First-principles data

| Formula | Space group | Case | Theory | Remark | Result |
|---|---|---|---|---|---|
| SrRh2Ga2 | Cmme | Al at the Ga position (4-fold site), 1 out of 12 | DFT (r2SCAN) | - | density of states within about 0.4 eV of the Fermi energy 0.385 states/eV per atom |
| TiRu3P2 | Pmc21 | - | PET-MAD-S 1.6 (machine-learned potential) | - | VRH shear modulus G 72.07 GPa; Young's modulus E in the Hill approximation 193.6 GPa; Poisson's ratio (Voigt–Reuss–Hill average) 0.343; polycrystalline longitudinal elastic wave velocity v_l 5.931 km s⁻¹; polycrystalline shear wave velocity 2.901 km s⁻¹; Debye characteristic temperature from elastic data 408.9 K |
| Ni2B | I4/mcm | Be at the Ni position, 1 out of 16 | HSE03 | - | density of states within about 0.4 eV of the Fermi energy 0.386 states/eV per atom |
| Co2AlSi2 | C2/m | - | DFT (r2SCAN) | - | density of states within about 0.4 eV of the Fermi energy 0.319 states/eV per atom |
| NiSi | Pmmn | (110)-oriented surface, 8.8 Å thick film | DFT (PBEsol) | - | surface energy 1.16 J m⁻² |
| RuRhCo | I4mm | neutral Rh monovacancy, supercell of 27 atoms | DFT (PBEsol) | - | density of states within about 0.4 eV of the Fermi energy 1.391 states/eV per atom; near-E_F spin polarization -2.33 %; highest spin moment of any atom 0.887 Bohr magnetons |
| orthorhombic CuGeO3 | - | Te at the Ge position, 1 out of 6 | MS-PBEl | not the ground state; doubtful: it includes the strain energy of another functional's geometry | substitutional energy 2.15 eV |
| Ir2Pd2Co3NiSi4 | Fmm2 | - | DFT (PBEsol) | - | polycrystalline longitudinal elastic wave velocity v_l 5.680 km s⁻¹; polycrystalline shear wave velocity 2.697 km s⁻¹; Debye characteristic temperature from elastic data 392.3 K |
| Sb6S4Te5 | Cm | - | DFT-LDA | doubtful: the gap is so narrow that the bands may be inverted | effective mass of electrons 0.17 m_0 |
| TiAuCuIn | F-43m | (110)-oriented surface, 9.0 Å thick film | DFT (r2SCAN) | - | vacuum work function 4.64 eV |
| alpha-Ta2C | P-3m1 | Pb substituting for Ta, 1 in 18 | DFT (PBEsol) | - | substitutional energy 4.83 eV |
| ZrAg2 | I4/mmm | - | DFT (r2SCAN) | - | computed E_gap 0.00 eV |
| AgInSe2 | R-3m | (11-20)-oriented surface, 5.9 Å thick film | hybrid DFT (HSE06) | - | vacuum work function 4.88 eV |
| Ca4Ag4BiSb3 | Pm | - | hybrid DFT (HSE06) | - | cell volume per atom 25.6 Å3/atom |
| Sc4AgAl3 | Pmmm | neutral antisite Al on the Sc sublattice (next to 8 Al), 32-atom supercell, elemental reference states | r²SCAN+SOC | doubtful: it includes the strain energy of another functional's geometry | E_form 0.92 eV |
| RhAl3 | P63/mmc | (0001)-oriented surface, 15.5 Å thick film | PET-MAD-S 1.6 (machine-learned potential) | - | surface energy 1.61 J m⁻² |
| Ge5Si7 | P-4m2 | neutral antisite Ge on the Si sublattice (site 2 of 4), 48-atom host supercell, Ge-rich regime | DFT (r2SCAN) | - | E_form 0.02 eV |
| Ti7CN6 | C2/m | neutral Ti monovacancy (site 1 of 4), supercell of 42 atoms | hybrid DFT (HSE06) | - | density of states within about 0.4 eV of the Fermi energy 0.269 states/eV per atom |
| La2Ga2Te2SeS | Pm | - | DFT (PBEsol) | - | effective mass of electrons 0.70 m_0 |
| CsRbScAgF6 | R3 | - | DFT (PBEsol) | - | mass per unit volume 4.642 g/cc; average nearest-neighbor distance 2.271 angstrom; unit-cell parameter a 6.263 angstrom; cell parameter along the c axis 15.33 angstrom; mean bond length at the Rb site for 12-fold coordination 3.137 angstrom; mean bond length at the Cs site for 12-fold coordination 3.137 angstrom |
| Ir7Al | Fm-3m | Hg at the Al position, 1 out of 4 | DFT (r2SCAN) | - | density of states within about 0.4 eV of the Fermi energy 0.747 states/eV per atom |
| ZrCuGaSe3 | Cmcm | (110)-oriented surface, 10.8 Å thick film | hybrid DFT (HSE06) | - | ionization potential (IP) 5.47 eV |
| BiSb7 | R3m | - | PET-OMAD-S (machine-learned potential) | - | K_0 41 GPa |
| Ba2ScBiO6 | Fm-3m | neutral O self-interstitial, supercell of 30 atoms | DFT-LDA | - | computed largest energy gap near the Fermi level 1.652 eV; computed energy separation between the highest filled and lowest empty states 1.652 eV |